1. orthorhombic Ir2 Si1 (Pnma, orthorhombic), compare: mixture: RPBE V0 (RPBE) 13.91 Å^3/atom, RPBE formation energy -0.452 eV atom⁻¹
2. tetragonal Br1 O1 Y1 (P4/nmm, tetragonal): PBEsol ΔSCF estimate estimated depth of the Ce³⁺ 5d level below the conduction band edge 0.64 eV
3. CsNaMoO4 (I-4): r2SCAN enthalpy of formation -2.23 eV atom⁻¹
4. orthorhombic Pt2 Te3 (Pmmn, orthorhombic): r²SCAN+D4 enthalpy of formation -0.20 eV atom⁻¹
5. threefold F beside two Sc in HfO2, 2.3 nm on 1 nm of SiO2 with a dipole of +0.2 V: VASP (PBEsol, Makov-Payne) Eb 0.825 eV, log₁₀ of the threshold voltage shift ΔVth in mV -1.23, log10 gate leakage (A/cm^2) -2.42, common logarithm of the RTN level in µV 1.90
6. orthorhombic Er2 Ga4 Ir1 Rh1 (Amm2, orthorhombic): r2SCAN enthalpy of formation -0.85 eV atom⁻¹
7. tetragonal Ag1 Cu2 La2 (I4/mmm, tetragonal): PBE D_calc 7.18 g/cc, cohesive energy (E_coh) 3.65 eV atom⁻¹, density of states at the Fermi energy 1.05 per eV per atom
8. monoclinic In2 O3 Rb4 (C2/m, monoclinic): optB86b-vdW enthalpy of formation -1.22 eV atom⁻¹
9. CsNO2 (Cm): r²SCAN+rVV10 theoretical VBM–CBM gap 2.97 eV
10. orthorhombic N1 O4 P1 Sr3 (Fmm2, orthorhombic), compare: mixture: RPBE V0 (RPBE) 15.36 Å^3/atom, RPBE formation energy -2.242 eV atom⁻¹
11. cubic Ac4 Sb3 (I-43d, cubic): r2SCAN net magnetic moment μ 0.00 Bohr magnetons per atom
12. tetragonal Ac1 Cd2 Pd2 (I4/mmm, tetragonal): r2SCAN average volume per atom 22.9 Å^3/atom
13. SnAs2O7 (R-3): HSE06 theoretical VBM–CBM gap 4.75 eV
14. Ge, doped with 10^20.44 cm⁻³ Ga, grown at 900 °C: VASP (PBEsol) (remark: in holes, at the solubility limit) log10 of the doping limit per cubic centimeter 20.96
15. Li2SnO3 (C2/m): r2SCAN average volume per atom 9.9 Å^3/atom
16. Na2Sn2S3 (C2/c): r²SCAN+rVV10 net magnetic moment μ 0.00 Bohr magnetons per atom
17. SiO2: α-quartz with 2 C, 1 N and 1 H added, and 2 Si removed, structure d53af6: our DFT code (PBEsol) energy relative to the starting structure -0.23 eV
18. cubic Ca3 I3 P1 (Pm-3m, cubic): r²SCAN+rVV10 D_calc 3.81 g/cc, energy relative to the most stable decomposition products 120 meV/atom, cohesive energy (E_coh) 3.72 eV atom⁻¹
19. orthorhombic Ba1 O8 Si2 U1 (Cmcm, orthorhombic): r2SCAN average volume per atom 14.9 Å^3/atom
20. rhombohedral Cl6 Na3 Tb1 (R-3, rhombohedral): r2SCAN average volume per atom 26.9 Å^3/atom
21. elpasolite Cs2LiLaCl6: HSE06 theoretical VBM–CBM gap 6.32 eV
22. PbOF (C2/c): optB86b-vdW D_calc 8.82 g/cc, energy relative to the most stable decomposition products 89 meV/atom
23. RhIr2Te2Se4 (C2/m): PBEsol enthalpy of formation -0.38 eV atom⁻¹
24. monoclinic Li2 O4 Te1 (P2/c, monoclinic): r2SCAN enthalpy of formation -1.62 eV atom⁻¹
25. monoclinic Mo3 Nb6 O38 Se6 (Cm, monoclinic): HSE06+D3 theoretical direct band gap 4.17 eV, D_calc 4.32 g/cc, energy relative to the most stable decomposition products 53 meV/atom
26. ThCr2Si2-type SrPd2Sb2 (105) surface (I4/mmm, tetragonal): r²SCAN+rVV10 specific surface energy 0.78 J/m2
27. LaMo6Se8 (R-3): r2SCAN D_calc 7.00 g/cc, energy relative to the most stable decomposition products -16 meV/atom, cohesive energy (E_coh) 4.76 eV atom⁻¹, density of states at the Fermi energy 0.51 per eV per atom
28. +1% strained Cu(111) at 3000 Pa and 300 °C: RPBE minimum energy change for swapping with a second-layer atom 0.00 eV, activation energy for O + H 1.06 eV
29. rhombohedral Al2 C3 Zr5 (R-3m, rhombohedral), He interstitial defect: r2SCAN binding energy (BE) of one additional He atom -1.00 eV, relaxation volume Ω_rel of an interstitial helium atom 2.7 Å3, Δμ_tot of the cell upon incorporation of a single He atom 0.00 μ_B
30. cubic Mo3 P7 (211) surface (Im-3m, cubic), another cut: r2SCAN specific surface energy 1.15 J/m2
31. 10^18.95 cm⁻³ Be-doped BAs from growth at 900 °C and anion share 0.25: our DFT code (r²SCAN) log10 hole carrier concentration (cm-3) 18.95, acceptor ionization energy EA 0.0464 eV, thermodynamic supersaturation -0.269 eV
32. aluminum containing trace zirconium at 520 °C under an applied +1 GPa: PBEsol (remark: positive pressure is hydrostatic tension) barrier for the solute jump into a neighboring vacancy 1.04 eV, hopping attempt frequency 5.48 THz